Computed values

formula	symmetry	system	functional	density of states within about 0.4 eV of the Fermi level [states/eV per atom]
ordered Hf3Sn0.5Ge0.5N	Amm2	1 + 1 superlattice	PBEsol	0.425